{"compound": "a-GaZnO (Ga:Zn = 1:2)", "system": "nearest metal to an H on metal at an O vacancy holding one H (charge +1)", "method": "r2SCAN", "remark": "such values missed their lab check; a learned potential made the glass; some sites include a lasting rearrangement of the glass", "magnitude of the ⁷¹Ga quadrupole coupling constant C_Q, averaged over 4 sites where the metal is Ga [MHz]": 22.1, "⁷¹Ga QCC magnitude (C_Q), min. of 4 sites where the metal is Ga [MHz]": 8.6, "⁷¹Ga nuclear quadrupole coupling constant C_Q (largest absolute value, 4 sites with Ga in that position) [MHz]": 35.1, "1σ variability of the ⁷¹Ga QCC magnitude (C_Q) among 4 Ga sites [MHz]": 12.0}
{"compound": "SiH2I2 adsorbed on amorphous Si3N4 with 4.3 NH2 and 4.3 NH per nm²", "system": "coverage 0.86 per nm², intact", "method": "HSE06-D3//r2SCAN+rVV10", "remark": "not checked against measurements; partly dissociated, with a bond stretched by over 18%; one small patch, and a learned potential made the glass; the surface is metastable, as it has a lower form", "adsorption energy (negative if bound) [eV]": -1.35}
{"compound": "a-In–Ga–Zn–O with cation ratio In:Ga:Zn = 2:1:1", "system": "Zn atom (bonded to 4 O and 1 H; to 5 O without the defect; 2.08 Å from the defect) at an O vacancy holding two H (charge +2; as one H on metal and a hydroxyl; the missing O was bonded to 2 Ga and 1 Zn; nearest metals Ga at 1.8 Å, Ga at 1.9 Å, Zn at 2.1 Å, Ga at 2.5 Å and Ga at 3.7 Å)", "method": "r2SCAN", "remark": "not checked against measurements; a learned potential made the glass; without the cell's charged background, about 0.2 eV higher per unit of positive charge; with the core hole its sign may differ", "initial-state contribution to the Zn 1s binding energy shift from the average over Zn atoms in the defect-free film [eV]": 0.94, "Zn 1s BE shift (initial state only, same atom, defective minus pristine) [eV]": 0.66}
{"compound": "gas-phase negative ion formation via e⁻ + CF3CF2CH3 → CF3CF2CH2 + H⁻", "system": "parent molecule: 1,1,1,2,2-pentafluoropropane", "method": "PBE0-D3(BJ)//ωB97X-D3(BJ)", "remark": "not checked against measurements", "thermochemical onset at 0 K [eV]": 3.74}
{"compound": "gaseous SnCl3Br", "system": "name: bromotrichlorotin", "method": "ωB97M-V//ωB97X-D3(BJ)", "Sn 5s character of the excess-electron orbital in the relaxed anion [%]": 34, "Cl 3p character of the excess-electron orbital in the relaxed anion [%]": 29, "Br 4p character of the excess-electron orbital in the relaxed anion [%]": 23, "Sn 5p character of the excess-electron orbital in the relaxed anion [%]": 10, "rms radius of the added electron's orbital at the anion equilibrium geometry [Å]": 2.4}
{"compound": "a-In–Ga–Zn–O with cation ratio In:Ga:Zn = 2:1:3", "system": "O atom (bonded to 2 In, 1 Ga and 1 Zn; 3.61 Å from the defect) at interstitial H (charge +1; as a hydroxyl; nearest metals Ga at 2.4 Å, In at 2.6 Å, In at 2.7 Å, In at 2.8 Å and In at 3.1 Å)", "method": "HSE06 on r2SCAN geometries", "remark": "such values missed their lab check; a learned potential made the glass", "¹⁷O quadrupole coupling C_Q (eQV_zz/h) [MHz]": -2.52}
{"compound": "CH3 adsorbed on Si-terminated MnP-type RhSi(011) (axes b < a < c)", "method": "rev-vdW-DF2", "remark": "this method missed its lab check on binding energies", "adsorption free energy in the harmonic approximation at 200 °C and 10 Pa [eV]": -1.42, "adsorption free energy in the harmonic approximation at 300 °C and 10 Pa [eV]": -1.19, "adsorption free energy in the harmonic approximation at 400 °C and 10 Pa [eV]": -0.96}
{"compound": "wurtzite GaN with Mg on 16.7% of the cation sites and Hf on 16.7% of the cation sites", "system": "(0001) film at -2% biaxial strain, one quasi-random Ga32Mg8Hf8N48 cell, single domain", "method": "r2SCAN", "remark": "the same calculation in r2SCAN+rVV10 missed its lab check", "d33,eff of a clamped film along the film normal [pm/V]": 3.28}
{"compound": "diamond cubic Si", "space_group": "Fd-3m", "system": "Ge on Si's site next to interstitial Si, charge +1, spin 1/2, about Cs symmetry, nucleus: Si with 5 Si at 2.35 to 2.47 Å, 2.41 Å from the atom with the most spin, mean of 2 alike", "method": "HSE06", "remark": "this charge is never the stable one; the isotropic part lacks core polarization", "weakest principal silicon-29 hyperfine coupling [MHz]": -37.5, "²⁹Si A-tensor principal component of second-largest magnitude [MHz]": -38.0, "²⁹Si A-tensor eigenvalue of greatest magnitude [MHz]": -47.4}
{"compound": "Ru_i in amorphous HfO2", "system": "charge +2, Fermi level at mid-gap, mean over cells' lowest sites", "method": "HSE06 on r2SCAN geometries", "remark": "not checked against measurements; a learned potential made the glass", "solution energy referenced to the isolated Ru atom [eV]": -3.37}
{"compound": "vacancy-compensated Be-doped Pca2₁ HfO2, Be on 3.12% of cation sites and vacancies on 1.56% of O sites", "system": "(001) film at +2% biaxial strain, one quasi-random Hf31BeO63 cell, single domain, axis 1 the long one and 3 along the polarization as counted from fluorite", "method": "LDA", "remark": "not checked against measurements", "piezoelectric constant e33 [C/m²]": -2.31, "piezoelectric constant e31 [C/m²]": -2.16, "piezoelectric constant e32 [C/m²]": -1.66, "piezoelectric constant e15 [C/m²]": -0.34, "piezoelectric constant e24 [C/m²]": 0.46}
{"compound": "Ga-doped wurtzite AlN with Ga on 33.3% of cation sites", "system": "stress-free, one quasi-random Al32Ga16N48 cell", "method": "LDA", "remark": "the same calculation in r2SCAN+rVV10 missed its lab check", "electromechanical coupling coefficient k_t² [%]": 4.6}
{"compound": "borophosphosilicate glass with a 3:2:14 molar ratio of boron to phosphorus to silicon (model composition Si28B6P4O75)", "system": "one Kr atom, at one cell's bottleneck, in a ring of 5 Si, 1 B, 1 P and 7 O atoms, centred 2.05 Å from the nearest atom of the undisturbed glass, closest contact Kr to O 2.66 Å", "method": "r2SCAN on r2SCAN+rVV10 geometries", "remark": "not checked against measurements; the glass is a bond-switching model", "permeation activation energy E_P (maximum along the most favorable pathway through the glass, measured from the free gas) [eV]": 1.83, "diffusion activation energy E_D (maximum along the most favourable pathway through the glass, measured from the most stable site) [eV]": 1.71}
{"compound": "a-In–Ga–Zn–O with cation ratio In:Ga:Zn = 1:3:2", "system": "O atom (bonded to 1 In and 2 Ga; 3.23 Å from the defect) at interstitial H (charge +1; as a hydroxyl; nearest metals Ga at 2.4 Å, Ga at 2.5 Å, Ga at 2.5 Å, Ga at 2.7 Å and In at 3.2 Å)", "method": "r2SCAN", "remark": "not checked against measurements; a learned potential made the glass; without the cell's charged background, about 0.2 eV higher per unit of positive charge; with the core hole its sign may differ", "initial-state contribution to the O 1s binding energy shift from the average over O atoms in the defect-free film [eV]": 0.27, "O 1s BE shift (initial state only, same atom, defective minus pristine) [eV]": 0.22}
{"compound": "the gas-phase dissociative ionization e⁻ + Ru(C6H6)(cod) → Ru(cod)⁺ + C6H6 + 2 e⁻", "system": "cod: 1,5-cyclooctadiene", "method": "PBE0-D3(BJ)//ωB97X-D3(BJ)", "remark": "not checked against measurements", "thermochemical onset at 0 K [eV]": 8.44}
{"compound": "alpha-quartz silicon(IV) oxide", "space_group": "P3221, No. 154", "system": "Al–Ge defect pair (AlSi–GeSi), charge 0, spin 1/2, about C1 symmetry, nucleus: Si with 4 O at 1.60 to 1.62 Å, 3.89 Å from the atom with the most spin", "method": "HSE06", "remark": "HSE06, which gave the structure, may spread the hole too far", "∫(ρ↑ − ρ↓) dV over the atom's Voronoi cell [electrons]": -0.001, "site-projected net spin of s character (PAW sphere) [electrons]": -0.001, "net p-electron spin within the atom's projector augmented-wave sphere [electrons]": -0.001, "atomic d spin population ρ_d (PAW sphere) [electrons]": 0.001}
{"compound": "wurtzite gallium mononitride", "system": "antisite Ga on the N sublattice (GaN), charge +1, spin 3/2, about C3v symmetry, nucleus: Ga with 4 N at 1.92 to 1.95 Å, 4.99 Å from the atom with the most spin, mean of 6 alike", "method": "DD-PBE0 on HSE06 geometries", "⁶⁹Ga nuclear quadrupole coupling eQV_zz/h [MHz]": -7.77, "∫(ρ↑ − ρ↓) dV over the atom's Voronoi cell [electrons]": 0.008}
{"compound": "atomic Si adsorbed on Ni/Si-terminated NiSi(111) precovered with 2.6 Si per nm²", "system": "1.54 nm² cell", "method": "rev-vdW-DF2", "remark": "this method missed its lab check on clean surfaces", "formation energy referenced to gas-phase SiH4 and H2 [eV]": 0.14}
{"compound": "gaseous InH3(SMe2)", "system": "name: (dimethyl sulfide)trihydridoindium", "method": "ωB97X-D3(BJ)", "In partial atomic charge (Hirshfeld) [e]": 0.25, "minimum Hirshfeld atomic charge among terminal H atoms on the central In [e]": -0.18, "highest Hirshfeld atomic charge of a terminal hydrogen bound to the central indium [e]": -0.17, "Hirshfeld charge on the dimethyl sulfide ligand [e]": 0.27}
{"compound": "low-density non-crystalline InGaZnO4 (mass density 5.53 g/cm³)", "system": "In atom (bonded to 5 O at 2.09 to 2.42 Å), defect-free, quenched sample 2", "method": "r2SCAN with semicore states", "remark": "such values missed their lab check, which had only other elements; a learned potential made the glass", "¹¹⁵In NMR quadrupolar coupling parameter C_Q [MHz]": -228}
{"compound": "a-InZnO (In:Zn = 1:3)", "system": "O atom (neighbours Zn at 1.94 Å (which has 4 O), Zn at 1.98 Å (4 O), Zn at 2.08 Å (4 O), In at 2.13 Å (3 O); 4.25 Å from the defect) at an O vacancy holding one H (charge 0; as H on metal; the missing O was bonded to 2 In and 2 Zn; nearest metals Zn at 2.0 Å, In at 2.1 Å, In at 2.4 Å, Zn at 3.0 Å and Zn at 3.1 Å)", "method": "HSE06 on r2SCAN geometries", "remark": "a learned potential made the glass; this form is never the stable one in HSE06", "spin-up minus spin-down s-electron count in the atomic PAW sphere [electrons]": 0.005, "α minus β p-electron population in the atom's PAW sphere [electrons]": 0.061}
{"compound": "ZnO (P63mc) with Ge on 2.78% of the Zn sites (1.2×10²¹ cm⁻³)", "system": "periodic array of neutral dopants, at the undoped r2SCAN lattice, no spin-orbit coupling", "method": "HSE06 on r2SCAN geometries", "remark": "not checked against measurements", "energy shift of the top of the valence band on doping, with the cores of the host atoms lined up [eV]": -0.038, "unfolded spectral weight of the valence band maximum [%]": 88, "Ge character of the VBM [%]": 0.0, "E_C(doped) − E_C(undoped) with the host cores aligned [eV]": -0.401, "CBM spectral weight [%]": 95, "atom-projected weight of Ge at the conduction band edge E_C [%]": 4.1}
{"compound": "the gas-phase insertion WOCl4 + SiH2 → WO(SiH2Cl)Cl3", "method": "ωB97X-D3(BJ)", "R_W–Cl (reacting bond in reactant 1) [Å]": 2.28, "MBO of the reacting W–Cl bond in reactant 1": 1.10, "q_Hirshfeld(W) in the first reactant [e]": 0.69}
{"compound": "layer of O adatoms on the Al-terminated (110) surface of Al3Ti", "system": "1.4 nm² cell", "method": "optB88-vdW//rev-vdW-DF2", "remark": "not checked against measurements; the surface itself rearranges; lies above a mixture of thinner and denser layers in rev-vdW-DF2; may be far too high, as forms that rebuild the surface were set aside", "average formation energy per adsorbate with respect to O2 gas, 12.9 adsorbates/nm² [eV]": -4.53, "average formation energy per adsorbate with respect to O2 gas, 15.0 adsorbates/nm² [eV]": -4.55, "average formation energy per adsorbate with respect to O2 gas, 17.1 adsorbates/nm² [eV]": -4.57}